| Formula | Symmetry | Case | Functional | Surface energy [J/m²] |
|---|---|---|---|---|
| orthorhombic Au4Pd3La2 | Fmmm | (001) facet | r²SCAN | 1.01 |
| rhombohedral InGd3O6 | R-3 | (12-32) facet | r²SCAN | 1.34 |
| orthorhombic In9Ni4Tb11 | Cmmm | (100) facet, no spin | r²SCAN | 1.23 |
| orthorhombic W2B3 | Cmcm | (131) facet | r²SCAN | 1.26 |
| orthorhombic MgLiN | Pnma | (101) facet | r²SCAN | 1.12 |
| monoclinic RuBe15O16 | Cm | (041) facet | r²SCAN | 1.19 |
| orthorhombic Co3Sc2Ge5 | Cmc21 | (021) facet, no spin | r²SCAN | 1.47 |
| monoclinic CdC4HO4N3·2H2O | P21/c | (10-1) facet | r2SCAN+rVV10 | 0.47 |